{"formula": "HfAuAg", "sg": "I4mm", "xc": "BEEF-vdW", "in-plane ρ_0 × λ (⊥ c) [10⁻¹⁶ Ω m²]": 21.35, "ρ_0λ along c [10⁻¹⁶ Ω m²]": 39.59}
{"formula": "TaNb2Rh3 intermetallic", "sg": "P4/mmm, No. 123", "xc": "GGA-PBEsol", "in-plane ρ_0 × λ (⊥ c) [10⁻¹⁶ Ω m²]": 5.915, "ρ_0λ along c [10⁻¹⁶ Ω m²]": 6.689, "Poisson's ratio (Hill)": 0.340, "v_L (polycrystal) [km/s]": 5.494, "transverse elastic wave velocity in the polycrystal [km/s]": 2.706, "Debye temperature derived from elastic moduli [K]": 363.9}
{"formula": "LaPt2Ga", "sg": "R-3m", "xc": "r²SCAN", "in-plane ρ_0 × λ (⊥ c) [10⁻¹⁶ Ω m²]": 9.937, "ρ_0λ along c [10⁻¹⁶ Ω m²]": 15.31}
{"formula": "Hf2Ga", "sg": "I4/mmm", "case": "on the lattice of Ti2Ga", "xc": "r²SCAN", "in-plane ρ_0 × λ (⊥ c) [10⁻¹⁶ Ω m²]": 9.279, "ρ_0λ along c [10⁻¹⁶ Ω m²]": 32.85}
{"formula": "LaAuZn2Sn intermetallic", "sg": "I4mm, No. 107", "xc": "GGA-PBEsol", "in-plane ρ_0 × λ (⊥ c) [10⁻¹⁶ Ω m²]": 14.95, "ρ_0λ along c [10⁻¹⁶ Ω m²]": 15.75, "Poisson's ratio (Hill)": 0.346, "v_L (polycrystal) [km/s]": 3.686, "transverse elastic wave velocity in the polycrystal [km/s]": 1.789, "Debye temperature derived from elastic moduli [K]": 215.4}
{"formula": "strontium silver tin silicide SrAg2SnSi", "sg": "I4mm, No. 107", "xc": "GGA-PBEsol", "in-plane ρ_0 × λ (⊥ c) [10⁻¹⁶ Ω m²]": 18.22, "ρ_0λ along c [10⁻¹⁶ Ω m²]": 11.87, "Poisson's ratio (Hill)": 0.303, "v_L (polycrystal) [km/s]": 4.098, "transverse elastic wave velocity in the polycrystal [km/s]": 2.180, "Debye temperature derived from elastic moduli [K]": 258.6}
{"formula": "YAg2 intermetallic", "sg": "I4/mmm, No. 139", "xc": "GGA-PBEsol", "in-plane ρ_0 × λ (⊥ c) [10⁻¹⁶ Ω m²]": 15.00, "ρ_0λ along c [10⁻¹⁶ Ω m²]": 17.79}
{"formula": "MgAgZn2 intermetallic", "sg": "I4/mmm, No. 139", "xc": "r²SCAN", "in-plane ρ_0 × λ (⊥ c) [10⁻¹⁶ Ω m²]": 10.13, "ρ_0λ along c [10⁻¹⁶ Ω m²]": 14.37}